DFT results

Calculations on post-aragonite CaCO3 (space group Pmmn) (at 6 GPa) with DFT-LDA (remark: doubtful) yield an electron band mass of 1.80 m_e. Calculations on 2H-ScCuO2 (space group P63/mmc) (-0.75% uniaxial strain along [0001]) with r2SCAN meta-GGA yield an electron band mass of 0.97 m_e. Calculations on K2Ag3Br5 (space group C2/m) with DFT (PBEsol) yield an electron band mass of 0.28 m_e. Calculations on Ba4Zr3O10 (space group I4/mmm) with GAM yield an electron band mass of 0.57 m_e. Calculations on Cd2Zn4S2TeSe3 (space group Cm) (+2% uniaxial strain along [001], other dimensions held) with DFT (PBEsol) yield an electron band mass of 0.09 m_e. Experimentally, unstrained CuAlS2 (I-42d) has an electron mass of 0.12 m_e (single crystal, exciton reflectivity analysis). With r2SCAN meta-GGA, we obtain for chalcopyrite CuAlS2 (space group I-42d) (+4.5% shear strain between [100] and [001]) (remark: doubtful: the result may have an error that comes from the set-up or the analysis) an electron band mass of 0.30 m_e. With r2SCAN meta-GGA, we obtain for Te2O2SeS (space group Pm) an electron band mass of 0.28 m_e. Calculations on Ba4CuAuBi2 (space group P4/mmm) with HSE12s yield an electron band mass of 0.15 m_e. With DFT-LDA, we obtain for C2Cl4N3As (space group Cmcm) an electron band mass of 1.43 m_e. Calculations on C22F14 (space group P21/c) (-3% biaxial strain in the (010) plane, other dimensions held) with HSE12 yield an electron band mass of 2.09 m_e. With DFT-LDA, we obtain for C7BrF4N (space group Pna21) an electron band mass of 2.38 m_e. With DFT (PBEsol), we obtain for LaScAl2O6 (space group P4/mmm) (+0.75% shear strain between [100] and [001]) an electron band mass of 0.70 m_e. With r2SCAN meta-GGA, we obtain for KLaSn2O6 (space group P4/mmm) (+2.4% uniaxial strain along [100]) an electron band mass of 0.23 m_e. With mBEEF, we obtain for PbHg2ZnSe4 (space group R3m) an electron band mass of 0.10 m_e. With DFT (PBEsol), we obtain for CaTi2O5 (space group P-1) (remark: doubtful) an electron band mass of 1.31 m_e. With r2SCAN meta-GGA, we obtain for scheelite-type BaMoO4 (-3% uniaxial strain along [100]) (remark: doubtful) an electron band mass of 2.53 m_e. With SCAN+rVV10, we obtain for RbMgIrCl6 (space group P312) (remark: doubtful) an electron band mass of 4.63 m_e. Calculations on Li5PO (space group P4/mmm) with OFR2 yield an electron band mass of 0.48 m_e. With r2SCAN meta-GGA, we obtain for AgCdAlTe3 (space group Cm) (+0.8% biaxial strain in the (001) plane) an electron band mass of 0.12 m_e. With rSCAN, we obtain for C12H6N2O2S2 (space group P21/c) (at 4 GPa) (remark: doubtful) an electron band mass of 1.68 m_e. With DFT (PBEsol), we obtain for corundum-type Mg4Ta2O9 (+3% biaxial strain in the (11-20) plane, other dimensions held) an electron band mass of 1.23 m_e. With r2SCAN meta-GGA, we obtain for Ca3Sc2O6 (space group I4/mmm) an electron band mass of 1.51 m_e. Calculations on ordered W0.5Mo0.5S0.5Se1.5 (space group P21/m) (at 1 GPa) with r2SCAN+D3(BJ) (remark: doubtful) yield an electron band mass of 0.81 m_e. Calculations on ordered In0.5Al0.5N (space group P-4m2) (at 2 GPa) with GLLB-SC yield an electron band mass of 0.20 m_e.